First-principles data

a free-standing (112) film of 8 cation layers cut from tetragonal (P42/nmc) ZrO2, indexed on a 3.6 × 3.6 × 5.2 Å cell, with 1 × (3 O replaced by 2 N) on each face per 37 Å² cell; r2SCAN+rVV10 (remark: not checked against measurements; it may have no barrier to the lower form; only metastable); spacing between cation layers 1 and 2 (counted from the face with the higher vacuum level): 1.428 Å; spacing between cation layers 2 and 3 (counted from the face with the higher vacuum level): 1.968 Å; spacing between cation layers 3 and 4 (counted from the face with the higher vacuum level): 1.796 Å; spacing between cation layers 4 and 5 (counted from the face with the higher vacuum level): 1.838 Å; spacing between cation layers 5 and 6 (counted from the face with the higher vacuum level): 1.830 Å; spacing between cation layers 6 and 7 (counted from the face with the higher vacuum level): 1.911 Å
isolated slab with 5 metal-atom layers built from bulk P42/nmc Hf<sub>0.5</sub>Zr<sub>0.5</sub>O<sub>2</sub> in the (101) orientation, cations ordered in alternating Hf and Zr planes, 1 HF added to each face of the 45 Å² surface cell, Miller indices for a 3.6 × 3.6 × 5.2 Å cell; r2SCAN+rVV10 (remark: not checked against measurements; sensitive to the arrangement of H); spacing between cation layers 1 and 2 (counted from the face with the higher vacuum level): 2.917 Å; spacing between cation layers 2 and 3 (counted from the face with the higher vacuum level): 2.947 Å; spacing between cation layers 3 and 4 (counted from the face with the higher vacuum level): 2.944 Å; spacing between cation layers 4 and 5 (counted from the face with the higher vacuum level): 2.927 Å
free-standing (100) slab of nonpolar orthorhombic (Pbcn) HfO<sub>2</sub> with 6 cation layers, Miller indices based on a 4.9 × 5.7 × 5.2 Å unit cell, relaxed in-plane lattice constants, areas taken before relaxation, unpassivated; r2SCAN+rVV10 (remark: not checked against measurements); spacing between cation layers 1 and 2 (counted from the surface, mean of both faces): 2.385 Å; spacing between cation layers 2 and 3 (counted from the surface, mean of both faces): 2.392 Å; spacing between cation layers 3 and 4 (counted from the surface, mean of both faces): 2.392 Å